DFT results

compound & space group & system & method & remark & result \\
\hline
alpha-Al2O3 & R-3c & Cr on Al's site, charge -2, spin 5/2, about C3 symmetry, nucleus: Al with 6 O at 1.80 to 2.10 Å, 2.87 Å from the atom with the most spin, mean of 3 alike & DD-PBE0 on HSE06 geometries & - & net unpaired spin inside the atomic Voronoi polyhedron 0.007 electrons \\
H–I bond scission in HI* to give H* and I* on Si-terminated tetragonal WSi₂(112) in the presence of 14.5 preadsorbed O per nm² & - & 1.24 nm² cell & r2SCAN+rVV10//rev-vdW-DF2 & the same calculation in rev-vdW-DF2 missed its lab check on clean surfaces' barriers; the surface itself rearranges; the layer rearranges into a lower form than its reference; the layer has a lower arrangement that the search missed; the barrier may be too high, as the path starts above the reactants' lowest state; the layer rearranges into a higher form than its reference, and a lower one may exist; may include a further rebuilding of the surface & transition-state energy relative to the separately adsorbed products 3.06 eV \\
Si/Ti co-doped tetragonal ZrO₂ (P42/nmc) with 3.12% Si and 3.12% Ti on the cation sites & - & stress-free, one quasi-random Zr30SiTiO64 cell & PBEsol & not checked against measurements & smallest of the three pseudocubic lattice parameters 5.057 Å; intermediate pseudocubic lattice parameter 5.060 Å; longest edge of the pseudocubic cell 5.188 Å \\
hydroxylated α-cristobalite SiO₂(101) (single silanols, 4.9 OH/nm²) & - & C atom (in a molecule with no bond to the surface; bonded to H, 2 C and Ir; C-C 1.43 Å, C-Ir 2.27 Å; one of 4 alike) of intact adsorbed (1,5-cyclooctadiene)(ethylcyclopentadienyl)iridium, coverage 0.61 per nm² & PBEsol ΔSCF on r2SCAN+rVV10 geometries & its lab check passed, but had no case like this & C 1s binding energy (referenced to the vacuum level of the adsorbate-free surface, calibrated to one measured line) 290.20 eV \\
one Re adatom on free-standing monolayer 1H-MoS₂ with three vacant S columns around one ring & - & - & RPBE on r2SCAN+rVV10 geometries & the same calculation in r2SCAN+rVV10 missed its lab check & energy of the transition state for crossing the sheet, with the free atom as zero -4.66 eV; transition-state energy of through-layer migration, adatom on the pristine layer as reference -3.68 eV \\
reaction C2* → 2 C* on Al/Co-terminated CoAl(110) precovered with 6.6 AlCl per nm² & - & 0.91 nm² cell & optB88-vdW//rev-vdW-DF2 & not checked against measurements & energy of reaction with all species adsorbed separately 0.01 eV \\
uncovered (111) face of aluminum & - & N atom (bonded to 2 C and Si) of intact adsorbed SiMe2(NMe2)2, coverage 0.91 per nm² & r2SCAN on r2SCAN+rVV10 geometries & - & atoms-in-molecules (AIM) charge on N in the ground state -1.57 e \\
amorphous GaZnO_x (Ga/Zn = 5/1) & - & O atom (bonded to 2 Ga and 2 Zn at 1.96 to 2.07 Å), defect-free, quenched sample 4 & r2SCAN with semicore states & such values missed their lab check; a learned potential made the glass; the sign means little, as η is near 1 & NQCC C_Q for ¹⁷O -1.92 MHz \\
Si(110), with one H on each top Si atom & - & etch step H2O2(g) → H2O (near the surface, with no covalent bond to it) + O (on the site's own Si and its neighbour Si), with the surface's Si-Si (the named bond) parted (the first reaction of H2O2 near the Si-Si chain bond of (*Si)(*SiH)2Si(OH)), 1.25 nm² cell & r2SCAN+rVV10 & - & Δμz per cell (surface with adsorbed products − initial surface, z pointing out of the surface) -0.39 e Å \\
monoclinic HfO2 & P21/c & S on O's site next to Ta on Hf's site, charge 0, spin 1/2, on the O site with 3 Hf at a mean 2.08 Å, about C1 symmetry, nucleus: Hf with 7 O at 2.04 to 2.24 Å, 3.35 Å from the atom with the most spin & DD-PBE0 on HSE06 geometries & hardly checked against measurements for such a metal; the isotropic part lacks core polarization & ¹⁷⁷Hf Fermi contact hyperfine interaction 18.7 MHz; dipolar ¹⁷⁷Hf hyperfine coupling constant T (A∥ = a_iso + 2T) -0.40 MHz \\
reactant complex of the gas-phase ligand exchange W((CH3)3CN)2(N(CH3)2)2 + SiH2Cl2 → W((CH3)3CN)2(N(CH3)2)Cl + SiH2ClN(CH3)2 & - & singlet & PBE0-D3(BJ)//ωB97X-D3(BJ) & not checked against measurements & H_rel (298 K, separated reactants as zero) -23.1 kJ/mol \\
clean AlN(000-1)-(2×2) with Al adatoms & - & reaction B(C2H5)3(g) → B(C2H5)2* + C2H5* (dissociative adsorption; B(C2H5)2 goes to the N rest atom and C2H5 to the Al adatom) at an adatom and the nearest rest atom (bare Al and bare N), 1.00 nm² cell & transition-state theory on HSE06-D3(BJ)//r2SCAN+rVV10 & r2SCAN+rVV10 missed its lab check on barriers & log10 k_ads→TS (k in s⁻¹) at 1100 °C 11.8; log10 k_ads→TS (k in s⁻¹) at 1350 °C 12.0; log10 k_ads→TS (k in s⁻¹) at 1600 °C 12.2 \\
GaInO₄Zn & No. 10 & vacancy–magnesium complex (Va_Zn–Mg_Zn), with its cations ordered, net spin 1 μB at charge +1 and 0 μB at charge 0 & HSE06 & one charge is never the lowest (negative U) & (+1/0) defect level above the top of the valence band 1.29 eV; (+1/0) defect level below the bottom of the conduction band 1.73 eV \\
bare GaAs(110) & - & O atom (in CH3O; bonded to C, and to Ga of the surface) of the adsorbed product of the step MeOH → OMe* + H* (MeOH dissociates at a bond to H), coverage 0.74 per nm² & PBEsol ΔSCF on r2SCAN+rVV10 geometries & not checked against measurements; the product may have lower forms & O 1s BE shift from O bonded to H and C in methanol vapor -3.90 eV \\
bare β-Si3N4(0001) & - & C atom (in C2H6N; bonded to 3 H and N; 2.3 Å above the adsorbate-free surface's top heavy atom) of reacted Ti(NMe2)4 (split into C6H18N3Ti (on N and Si) and C2H6N (on Si)), coverage 0.67 per nm² & r2SCAN ΔSCF on r2SCAN+rVV10 geometries & its lab check passed, but had no case like this; the surface is metastable, as it has a lower form; other products may be lower & C 1s binding energy (referenced to the vacuum level of the adsorbate-free surface, calibrated to one measured line) 291.00 eV \\
diamond-cubic Ge & Fd-3m & interstitial Mn, at the measured lattice, charge +2, spin 5/2, about Td symmetry, nucleus: Ge with 4 Ge at 2.45 to 2.53 Å and 1 Mn at 2.88 Å, 2.88 Å from the atom with the most spin, mean of 6 alike & PBEsol on HSE06 geometries & - & net unpaired spin inside the atomic Voronoi polyhedron 0.041 electrons \\
reaction Cu(Me-amd)* → Cu* + Me-amd* on Al-terminated θ-CuAl2(001) precovered with 21.9 Cu per nm² & - & 1.46 nm² cell, Me-amd: N,N'-dimethylacetamidinate & r2SCAN+rVV10//rev-vdW-DF2 & the same calculation in rev-vdW-DF2 missed its lab check on clean surfaces' barriers; the layer has a lower arrangement that the search missed; the barrier may be too high, as the path starts above the reactants' lowest state; the surface itself rearranges; counts from the reactant's rearranged layer; the top may be too high, as its layer is in a higher form than the reactant's; the layer is metastable; the clean surface was searched harder than the layer; the clean surface's value is doubtful & change in apparent activation energy relative to the clean surface, both measured from the gas phase -0.20 eV \\
alpha-TeO2 & P41212 & Mn on Te's site & DD-RSH-CAM & this method missed its lab check on levels & ZPL position for electron capture by a center of charge -1 3.09 eV; reorganisation energy λ for electron capture by a centre of charge -1 1.63 eV; mean phonon energy of the q → q − 1 electron-capture transition with q = -1 76 meV; Huang–Rhys factor (lower bound) for electron capture in the -1 charge state 21.3; classical barrier height Eb for radiationless electron capture at defect charge -1 0.33 eV; luminescence peak if a centre of charge -1 captures an electron radiatively 1.46 eV \\
amorphous InZnO_x (In/Zn = 2/1) & - & O atom (bonded to 3 In and 1 Zn; 3.51 Å from the defect) (the higher in coupling of 2 such) at an O vacancy holding one H (charge -1; as H on metal; the missing O was bonded to 3 In; nearest metals In at 1.8 Å, In at 2.1 Å, In at 2.7 Å, In at 3.5 Å and In at 3.6 Å) & r2SCAN & such values missed their lab check; a learned potential made the glass; it may ionize in a larger cell; metals trap two of the electrons, and in HSE06 such forms are almost never as stable as charge +1 & NQCC C_Q for ¹⁷O 3.33 MHz; quadrupolar asymmetry parameter ηQ 0.70 \\
uncovered (100) face of copper & - & O atom (bonded to H and C) of intact adsorbed acetic acid, coverage 0.99 per nm² & r2SCAN ΔSCF on r2SCAN+rVV10 geometries & not checked against measurements & O 1s CLS with the bare substrate's work function added, vs. gaseous AcOH (O site bonded to H and C) -1.87 eV; initial-state part of the O 1s shift (relative to O bonded to H and C in gaseous AcOH, after adding the adsorbate-free surface's work function) 1.13 eV; final-state (screening) part of the O 1s shift (relative to O bonded to H and C in gaseous AcOH, after adding the adsorbate-free surface's work function) -3.00 eV \\
bare m-ZrO₂(-111) surface & - & P atom (in Cl2P; bonded to 2 Cl, and to O of the surface) of reacted PCl3 (split into Cl2P (on O and Zr) and Cl (on Zr)), coverage 0.75 per nm² & HSE06 ΔSCF on r2SCAN+rVV10 geometries & its lab check passed, but had no case like this; other products may be lower & P 2p3/2 binding energy (referenced to the vacuum level of the adsorbate-free surface, calibrated to one measured line) 138.67 eV \\
MgF₂(110) & - & ligand transfer F* + TiCl4 → Cl* + TiFCl3, which hands Cl to a top Mg atom (originally bonded to 5 F), 1.58 nm² cell & HSE06-D3(BJ)//r2SCAN+rVV10 & r2SCAN+rVV10 missed its lab check on barriers; no saddle was found; the ligand ends on another atom & barrier height measured from the adsorbed state 1.57 eV \\
amorphous In-Zn oxide (In:Zn = 5:1) & - & O atom (bonded to 1 In and 2 Zn; 3.57 Å from the defect) at an O vacancy (charge +2; the missing O was bonded to 3 In and 1 Zn; nearest metals Zn at 2.1 Å, In at 2.4 Å, In at 2.5 Å, In at 2.6 Å and In at 3.1 Å) & r2SCAN & such values missed their lab check; a learned potential made the glass & NQCC C_Q for ¹⁷O -3.40 MHz; quadrupolar asymmetry parameter ηQ 0.51 \\
Si vacancy near the interface of a HfO₂/SiO₂ stack on Si(110) & - & 6.5 Å into the Si from interface 1, the upper (110) face of Si against SiO2, at a site bonded to 4 Si & TASK & one site in one model; a nearby site is lower; a lower state of another sort isn't counted; a broken-symmetry spin state; the same calculation in HSE06 missed its lab check & effective correlation energy U_eff at charge state +1 0.43 eV; effective correlation energy U_eff at charge state 0 0.60 eV; effective correlation energy U_eff at charge state -1 0.19 eV \\